Computed values

crystal, space group, system, method, remark, ε⊥ (normal to the (0001) plane) [%]
Bi3GeSbTe7, P3m1, (0001) in-plane biaxial strain of +2.4%, r2SCAN+rVV10, -, -2.752
Al3C3Sc, P6_3/mmc, (0001) in-plane biaxial strain of +1.5%, r²SCAN, -, -0.609
413 MAX phase AlN3Ti4, -, (0001) in-plane biaxial strain of +1%, PBEsol, -, -0.544
β-germanium nitride, P6_3/m, (0001) in-plane biaxial strain of +1%, PBE, -, -0.438
tetradymite-type Sb2SeTe2, R-3m, (0001) in-plane biaxial strain of +3%, PBE+D3(BJ), -, -3.292
FeAl2F9, P-3m1, -2% biaxial strain in the (0001) plane, PBE, -, 2.144
LiAgTa2O6, R3, -1.5% biaxial strain in the (0001) plane, PBEsol, -, 1.248
AlGa3InSb5, R3m, (0001) in-plane biaxial strain of +1%, PBE, -, -0.461
CHfTi, R3m, (0001) in-plane biaxial strain of -0.5%, PBE, -, 0.304
CGe2Si3, P3m1, (0001) in-plane biaxial strain of -3%, PBEsol, -, 1.572
bismuth cobaltite, R3c, (0001) in-plane biaxial strain of -1%, PBEsol, -, 1.131
Au5Sn, R32, -1.5% biaxial strain in the (0001) plane, r²SCAN, "doubtful: the k-mesh, or the interpolation on it, may be too coarse", 1.866
MgO3Zn2, R3, (0001) in-plane biaxial strain of +2.4%, PBEsol, -, -2.905
EuPbSeTe, R3m, (0001) in-plane biaxial strain of -1.5%, PBEsol, -, 1.640
CHf5N4, R-3m, (0001) in-plane biaxial strain of +1%, PBEsol, -, -0.767
SSeZn2, P3m1, (0001) in-plane biaxial strain of +1%, PBEsol, -, -0.636
Ge2Pd6Si, P-62m, (0001) in-plane biaxial strain of +3.6%, PBE, -, -6.094
FeBr3, R-3, +2.4% biaxial strain in the (0001) plane, rVV10, -, -1.246
BaSrTi2O6, R3m, +2% biaxial strain in the (0001) plane, PBEsol, -, -0.790
Hg4SSe3, P3m1, (0001) in-plane biaxial strain of -1.2%, r²SCAN, -, 1.086
GeSiO4, P63, -3% biaxial strain in the (0001) plane, PBE, -, 0.959
hexagonal nickel antimonide, -, (0001) in-plane biaxial strain of -1.5%, PBE, -, 1.293
CCrNTi, R3m, (0001) in-plane biaxial strain of -3%, PBEsol, -, 1.837
Cu3NiPt, R3m, (0001) in-plane biaxial strain of +1%, PBEsol, -, -0.735
CdSSeZn, R3m, (0001) in-plane biaxial strain of -1%, PBEsol, -, 0.734
Ge2SbTa, R3m, (0001) in-plane biaxial strain of +2%, r²SCAN, -, -1.095
FeVO3, R3c, +1.5% biaxial strain in the (0001) plane, r²SCAN, -, -1.492
YSeH, P-6m2, +1% biaxial strain in the (0001) plane, PBE, -, -0.372
Cd2GaIn3O8, R-3m, (0001) in-plane biaxial strain of -1.6%, PBE, -, 1.376
PtSe8Sn3, P-3m1, (0001) in-plane biaxial strain of -2%, rev-vdW-DF2, -, 2.679
AuPd, R-3m, (0001) in-plane biaxial strain of +1%, PBEsol, -, -0.992
Pt3Se4Te2, P3m1, (0001) in-plane biaxial strain of +1%, rev-vdW-DF2, -, -1.443